We ran r2SCAN+rVV10 on monoclinic Sb₃O₃(BO₃) (P2₁) and found that its atomic volume is 16.0 Å3/atom. We ran PBEsol on rhombohedral LiPd₂Al₄ (R3̄m) and found that its bulk elastic modulus is 116 GPa. We ran r²SCAN on Sc2Se3 (R-3m) and found that its density ρ is 4.34 g/cm^3, its decomposition energy (negative if stable) is 66 meV atom⁻¹ and its cohesive energy per atom is 5.03 eV/atom. In the lab, Sc2Se3 (Fddd) shows a cohesive energy of 4.91 eV per atom (heats of formation). In the lab, Sc2Se3 (Sc2S3 type, orthorhombic, Fddd) shows a density of 4.55 g/cm³ (298 K). We ran PBEsol on Hf4InGaC2 (P-6m2) and found that its magnetic moment is 0.00 μB/atom. When orthorhombic Ga₂GeO₅ (Pnma) is calculated with r²SCAN, the magnetic moment is 0.00 μB/atom. We ran phonons alone in r2SCAN, at 300 K on tetragonal In₄GeAs₃ (I4̄2m) (spin-orbit: if heavy) and found that its resistivity due to phonon scattering at 300 K, calculated with the r2SCAN functional and any correction for spin-orbit interaction is 49.96 uOhm cm and its electron mean free path λ at 300 K (r2SCAN, with any SOC correction) is 6.0 nm. We ran r²SCAN on tetragonal yttrium phosphate and found that its E_form is -3.30 eV/atom. When trigonal PbDyBi₃Si₃O₁₃ (P3̄) is calculated with r²SCAN (remark: 4f moments left out), the magnetic moment is 0.00 μB/atom. When tetragonal PdPtS₂ (P4₂/m) is calculated with r²SCAN, the E_form is -0.49 eV/atom. We ran r²SCAN on tetragonal NaNiGa₂Al₄ (P4/mmm) and found that its r2SCAN resistivity of a square wire of width 8 nm at 300 K is 20.0 uOhm cm. We ran PBEsol on the (111) cubic LiDy₂Rh surface (Fm3̄m) and found that its surface energy γ is 1.08 J/m². When monoclinic NaTaO₂ (P2₁/m) is calculated with r²SCAN, the density ρ is 8.81 g/cm^3, the decomposition energy (negative if stable) is 183 meV atom⁻¹ and the cohesive energy per atom is 5.95 eV/atom.